Q: What does r2SCAN+rVV10 give for C24H20Br2N2O4 (P-1)?
A: The elastic constant C<sub>45</sub> is 1.8 GPa, the elastic constant C<sub>46</sub> is 4.0 GPa and the elastic constant C<sub>56</sub> is -0.1 GPa.

Task: estimate the DFT (r2SCAN) result for La<sub>4</sub>Al (C2/m, no. 12).
Answer: elastic constant C<sub>46</sub> 2.5 GPa

Task: estimate the DFT (r2SCAN) result for V<sub>2</sub>O<sub>3</sub>(SO<sub>4</sub>)<sub>2</sub> (P2<sub>1</sub>/c, no. 14).
Answer: elastic constant C<sub>11</sub> 81.4 GPa, elastic constant C<sub>12</sub> 35.0 GPa, elastic constant C<sub>13</sub> 32.6 GPa, elastic constant C<sub>22</sub> 60.9 GPa, elastic constant C<sub>23</sub> 38.8 GPa and elastic constant C<sub>33</sub> 65.1 GPa

Q: What does DFT (r2SCAN) give for La<sub>3</sub>TiIn<sub>12</sub> (P4/mmm, no. 123)?
A: The elastic constant C<sub>11</sub> is 87.6 GPa, the elastic constant C<sub>12</sub> is 35.4 GPa, the elastic constant C<sub>13</sub> is 41.2 GPa, the elastic constant C<sub>33</sub> is 87.2 GPa, the elastic constant C<sub>44</sub> is 31.6 GPa and the elastic constant C<sub>66</sub> is 27.9 GPa.